crystal, space group, method, bulk modulus [GPa], expt.
C2GaGeV4, No. 187, DFT-r2SCAN, 195, -
HfZr2N4, Pnma, DFT-r2SCAN, 223, -
BaO5Y2Zn, No. 62, r2SCAN+rVV10, 142, -
PdPt2Sb2, R-3m, DFT-r2SCAN, 136, -
BaCo2N2, I4/mcm, r2SCAN+rVV10, 94, -
F6MgPd, No. 148, DFT-r2SCAN, 39, -
C4Sc2Zr3, No. 12, DFT-r2SCAN, 158, -
BaCrN2, P4/nmm, DFT-r2SCAN, 113, -
Ag2CdS2Se2Sn, No. 5, DFT-r2SCAN, 53, -
ordered ZnTe0.5S0.5, No. 115, r2SCAN+rVV10, 64, -
NiO4Te, No. 13, r2SCAN+U, 165, -
double perovskite lanthanum magnesium titanate, -, DFT-r2SCAN, 158, -
Ni4P2Sc, No. 136, DFT-r2SCAN, 194, -
Au2Ga2In, No. 194, r2SCAN+rVV10, 97, -
Mo5Ta3, No. 71, DFT-r2SCAN, 249, -
As2CuGa3Te2, No. 5, DFT-r2SCAN, 61, -
S4Sc2Y, No. 65, DFT-r2SCAN, 72, -
C4NbZr4, No. 87, DFT-r2SCAN, 198, -
O6SbScSr2, No. 14, r2SCAN+rVV10, 163, -
AlB4V, No. 71, DFT-r2SCAN, 220, -
LaZrIr, P4/nmm, DFT-r2SCAN, 98, -
ClO4PbRe, No. 31, r2SCAN+rVV10, 38, -
BiCdO3, No. 146, DFT-r2SCAN, 116, -
rocksalt indium(II) telluride, -, DFT-PBEsol, 49, bulk modulus = 69.7 GPa (6-coordinate)